Computed values

We ran transition-state theory on r²SCAN+rVV10 on tricarbonyl(trimethylenemethane)ruthenium adsorbed on a full inhibitor layer of imidazole (bound by imidazole → C3H3N2* + ½ H2; 6.1 per nm²) on bare Cu(111) slab (1.48 nm² supercell, gas pressure 10 Pa) (remark: not checked against measurements; with estimated vibrations) and found that its log10 of the fractional coverage of physisorbed or chemisorbed intact molecules in equilibrium with the gas at 250 °C, not counting reactions is -10.1.
We ran transition-state theory on optB88-vdW//r²SCAN+rVV10 on the reaction Ru(EtCp)2 → C14H17Ru* + H* (by C-H scission, on the surface's metal atoms; Ru(EtCp)2 = bis(ethylcyclopentadienyl)ruthenium) at a full inhibitor layer of (dimethylamino)dimethyl(octyl)silane (bound by SiMe2(nOct)(NMe2) → SiC12H28N* + ½ H2; 1.1 per nm²) on clean TiN(100) surface (1.78 nm² supercell, gas pressure 10 Pa) (remark: not checked against measurements; its electronic state is in doubt; with estimated vibrations) and found that its Arrhenius activation energy for reaction from the adsorbed state (250 °C) is 1.62 eV and its log k (base 10, k in s⁻¹) for the surface reaction from the adsorbed state at 250 °C is -2.1.